Q: What does DFT-PBEsol give for Si substituting for Ga in Sc2InGaO6 (R3) (1 in 4)?
A: The calculated widest gap near the Fermi level is 2.995 eV and the calculated gap between filled and empty levels is 0.000 eV.

Q: What does r2SCAN+SOC give for hexagonal TaSi₂(0001) (13.2 Å thick film)?
A: The work function is 4.2 eV.
Experimentally, TaSi2 (P6222) has a work function of 4.71 eV (298 K).

Task: estimate the DFT-PBE result for the (111) surface of fluorite-type CoSi2 (Fm-3m) (15.3 Å film) (remark: doubtful: it includes the strain energy of another functional's geometry).
Answer: surface energy 1.5 J/m²

Task: estimate the rVV10 result for a bismuth substitutional on selenium in orthorhombic PdSe₂ (Pbca) (1 of 16 replaced).
Answer: density of states within about 0.4 eV of the Fermi level 0.568 states/eV per atom

Q: What does DFT-PBE give for a 2D slab of hexagonal TaTe₂ (P6₃/mmc) (number of layers: 1) (remark: doubtful: it includes the strain energy of another functional's geometry)?
A: The formation energy is -0.3 eV per atom.

Task: estimate the DFT (r2SCAN) result for a neutral nitrogen vacancy in hexagonal HfMoN₂ (P6̄m2) (36-atom cell, μi = μi(pure element)).
Answer: formation energy 0.8 eV

Q: What does DFT (LDA) give for a 2D slab of orthorhombic SnMoS₄ (Pmmn) (2-layer slab)?
A: The work function is 6.1 eV.

Q: What does DFT-PBEsol give for G-phase Mn₆Ni₁₆Ge₇ (remark: doubtful: the average over energy may be far from the value at the Fermi level itself, and can even change the other way)?
A: The spin polarisation near the Fermi level is -11.89 %.